Simulation summary

compound, case, method, remark, result
rutile TiO2 with 2 Ti replaced by Mg and 4 by Sb in a supercell of 12 formula units, "lowest arrangement found, stress-free, space group Pmmn", PBEsol, not checked against measurements, "lowest Γ-point optical phonon frequency (36-atom cell, no LO-TO splitting) 48 cm^-1; Gamma-point frequency of the top optical branch (36-atom cell, nonanalytic term omitted) 798 cm^-1"
rutile TiO2 with 3 Sb for Ti and 1 Li for Ti in 16 formula units, "lowest arrangement found, stress-free, space group C2", PBEsol, not checked against measurements; the rutile cell can't hold a distortion that may lower it; its symmetry isn't settled; a negative frequency is imaginary, "lowest Γ-point optical phonon frequency (48-atom cell, no LO-TO splitting) -15 cm^-1; Gamma-point frequency of the top optical branch (48-atom cell, nonanalytic term omitted) 826 cm^-1"
perovskite-type BaZrO3 in which cadmium replaces 1 of the barium atoms in 8 formula units, "stress-relaxed, Pm phase", PBEsol, not checked against measurements, "lowest Γ-point optical phonon frequency (40-atom cell, no LO-TO splitting) 65 cm^-1; Gamma-point frequency of the top optical branch (40-atom cell, nonanalytic term omitted) 780 cm^-1"
Mg-alloyed rock-salt SrO containing 4 Mg in place of Sr per 16 formula units, "one SQS supercell relaxed to zero stress, P1 symmetry", PBEsol, not checked against measurements, "lowest Γ-point optical phonon frequency (32-atom cell, no LO-TO splitting) 61 cm^-1; Gamma-point frequency of the top optical branch (32-atom cell, nonanalytic term omitted) 494 cm^-1"
perovskite SrHfO3 with 2 Gd for Sr and 1 Sr vacancy in 8 formula units, "lowest arrangement found, stress-free, space group Pm", PBEsol, not checked against measurements, "lowest Γ-point optical phonon frequency (39-atom cell, no LO-TO splitting) 61 cm^-1; Gamma-point frequency of the top optical branch (39-atom cell, nonanalytic term omitted) 810 cm^-1"